Computed values

We ran r²SCAN on Mg7 Sr2 [R-3m, rhombohedral] and found that its average net Bader charge per Sr atom is 1.24 e and its average net Bader charge per Mg atom is -0.35 e.
We ran r2SCAN+rVV10 on Ac3 K3 Pu1 Se8 [R-3m, rhombohedral] and found that its mean atomic volume is 35.2 Å³ per atom.
When Co6 La12 Ni1 [Im-3, cubic] is calculated with r²SCAN, the free-carrier plasma frequency is 1.99 eV, the Fermi velocity v_F (rms) is 2.11 ×10⁵ m/s, the ρλ is 28.7 ×10⁻¹⁶ Ω m² and the degree of spin polarization of the current is 7 %.
When weberite-type Ag2MgGaF7 is calculated with r²SCAN, the elastic stiffness constant C44 is 35.9 GPa, the elastic stiffness constant C55 is 29.0 GPa and the elastic stiffness constant C66 is 28.5 GPa.
When Bi1 Pb2 Se6 Tl3 [C2/m, monoclinic] is calculated with r2SCAN+rVV10, the bulk resistivity times mean free path along the axis where the product is largest is 25.4 ×10⁻¹⁶ Ω m².
When Cu1 Hf1 N1 S1 [R-3m, rhombohedral] is calculated with r²SCAN, the basal-plane hole effective mass is 1.2 m_e and the hole effective mass along c is 3.7 m_e.
We ran r²SCAN on PrPdCd [P-62m] and found that its 400–700 nm absorption cross section per volume of a sphere in water in the small-particle limit is 20 μm²/μm³ and its 700–1350 nm absorption cross section per volume of a sphere in water in the small-particle limit is 6.5 μm²/μm³.
We ran r2SCAN+U on Co1 Cu1 F6 Sr1 [C2, monoclinic] and found that its m_e* (DOS) is 24 m_e, its N_C (300 K) is 3e+21 cm⁻³, its energy difference from the first conduction band to the next with the same spin is 2.34 eV, its effective mass of a hole (m*_h) is 49 m_e, its hole DOS effective mass is 22 m_e and its effective density of states in the valence band at 300 K is 2.6e+21 cm⁻³.